With HSE06-D3(BJ)//r²SCAN+rVV10, we obtain for the reaction Si-H* + Al(OMe)3 → Si-Al(OMe)2* + MeOH (ligand exchange on a hydrogen-ended surface) on hydrogen-passivated Si(100)-2×1 surface with one H bonded to each dimer Si atom (1.18 nm² supercell) (remark: its k-points omit Γ, so the gap may be too wide) an E_LUMO of the reacted slab vs. vacuum (any gas-phase product removed) of -3.25 eV.

Calculations on Si3Ge (P-4m2) with In on 0.521% of the Si sites (1.9×10²⁰ cm⁻³) (ordered alloy, periodic array of neutral dopants, site beside 2 Si and 2 Ge, at the undoped r2SCAN lattice, site symmetry mm2, no spin-orbit coupling) with LAK on r²SCAN geometries (remark: not checked against measurements; another form is close in energy, and other methods may prefer it) yield an impurity scattering potential for holes (rms matrix element times cell volume) at q = 0.40 Å⁻¹ and 0.08 eV from the valence band edge of 420 eV Å³.

Calculations on the reaction SiH3N(CH3)2* → N(CH3)2* + SiH3* on Co/Si-terminated CoSi(100) precovered with 3.4 N(CH3)2 per nm² (surface cell area 1.17 nm²) with optB88-vdW//rev-vdW-DF2 (remark: the same calculation in rev-vdW-DF2 missed its lab check on clean surfaces' barriers; the layer rearranges into a higher form than its reference, and a lower one may exist; it may split as it lands; the barrier may be too high, as the path starts above the reactants' lowest state) yield an intrinsic activation energy of the surface step, from the adsorbed reactant of 1.51 eV.

With r²SCAN+rVV10 on rev-vdW-DF2 geometries, we obtain for an ordered monolayer of the phosphonic acid C12H27O3P (R-PO(OH)2 → RPO3H* + ½ H2, R = dodecyl) on pristine ZrN(100) (1-molecule cell, 3.18 molecules/nm²) (remark: this kind of calculation missed its lab check; such changes were mostly too negative) a work function change upon coating of 0.30 eV.

With rev-vdW-DF2, we obtain for an ordered monolayer of the phosphonic acid C10H6F17O3P (R-PO(OH)2 → RPO3H* + H*, R = 1H,1H,2H,2H-perfluorodecyl, H* on a surface anion) on pristine (0001) surface of hexagonal La2O3 (1-molecule cell, 2.49 molecules/nm²) (remark: not checked against measurements; protons moved, so the layer isn't quite the equation's product; includes a rearrangement of the surface) a SAM formation energy per molecule vs the unfunctionalized surface and gas-phase precursor (negative if exothermic) of -4.19 eV and an area-normalized reaction energy with respect to the uncoated substrate and the vapor (negative values favorable) of -10.5 eV/nm².

Calculations on an O atom (bonded to 4 In; 2.74 Å from the defect) at an O vacancy (charge 0; the missing O was bonded to 4 In; nearest metals In at 1.7 Å, In at 2.0 Å, In at 2.5 Å, In at 2.9 Å and Zn at 3.7 Å) in amorphous In-Ga-Zn-O (In:Ga:Zn = 10:1:1) with LAK on r²SCAN geometries (remark: such values missed their lab check; a learned potential made the glass) yield a C_Q(¹⁷O) of 3.26 MHz.

Calculations on substitutional Ag on the Hf site (Ag_{Hf}) in HfZrO4 (HZO) (No. 7) (polar orthorhombic phase, Hf and Zr in alternate (001) planes, charge +1, spin 1, about C1 symmetry, nucleus: Hf with 7 O at 2.03 to 2.24 Å, 2.24 Å from the atom with the most spin) with DD-PBE0 on HSE06 geometries (remark: hardly checked against measurements for such a metal; a lower, rearranged state exists; the isotropic part lacks core polarization) yield an A_iso(¹⁷⁷Hf) of -6.41 MHz and a dipolar ¹⁷⁷Hf hyperfine coupling constant T (A∥ = a_iso + 2T) of -0.22 MHz.

With r²SCAN+rVV10, we obtain for the etch step (*Si)CH3 + H(g) → *Si• + CH4(g) (H• breaking the last C-Si back bond, from the C side; once the site has reacted with 2 H2) on 4H-SiC(000-1) slab whose top-layer C atoms are each capped with a single H (0.98 nm² surface cell) (remark: on the hexagonally stacked one of this polytype's two terraces) a highest occupied level of the slab relative to the vacuum level before reaction of -4.30 eV, a vacuum-referenced lowest unoccupied eigenvalue of the slab prior to the step of -1.42 eV and a Δμ_z per cell (TS − initial surface, z pointing out of the surface) of -0.31 e Å.

With rev-vdW-DF2, we obtain for the reaction cyclo[CCCH2CHCHCHCHCH]* + O* → cyclo[CCCH2CHCCHCHCH]* + OH* on Rh(100) (remark: not checked against measurements) a surface reaction energy ΔE, each adsorbate in its own cell of 0.00 eV.

With r²SCAN + T-matrix, we obtain for La on Al's site in wurtzite AlN (P63mc) (neutral) (remark: not checked against measurements) a ν_res, lowest resonant scattering frequency of phonons, sharp or broad, from phase shifts of 2.7 THz.

Calculations on InAs (F-43m) with Hf on 3.12% of the In sites (5.6×10²⁰ cm⁻³) (periodic array of neutral dopants, at the undoped r2SCAN+rVV10 lattice, no spin-orbit coupling) with TASK on r²SCAN geometries (remark: not checked against measurements; one dopant per cell can't show mixed charge states; dopant states pin the Fermi level, so the carrier count is an estimate) yield a free-electron density normalized to the dopant density (n/N_dop) of 0.26.

With HSE06-D3(BJ)//r²SCAN+rVV10, we obtain for the reaction La(dmae)* + F* + Hdmae(g) → La(dmae)2* + HF(g) (dmae = 2-dimethylaminoethoxide) at a top La atom (originally bonded to 9 F) on LaF3(0001) (1.33 nm² cell) (remark: not checked against measurements; a state may be metastable; crowded by its periodic images) a ΔE of ligand uptake of -0.13 eV.